V_O near the m-HfO₂(001)/a-SiO₂ interface, m-HfO₂, 3.4 Å from interface 1, 3×Hf coordination | HSE06 (remark: one site in one model; a nearby site is lower; a lower state of another sort isn't counted; this method missed its lab check) | effective correlation energy U for defect charge q = 0 1.37 eV
near-interfacial V_O in an amorphous HfO₂/In₃GaZn₂O₈ bilayer, both layers amorphous, mixed Ga/In/Zn coordination (1/2/1), 6.4 Å inside a-In₃GaZn₂O₈ from interface 1 | HSE06 (remark: one site in one model; not converged with the cell's size; a lower structure may be missing; this method missed its lab check) | effective correlation energy U for defect charge q = +1 -1.81 eV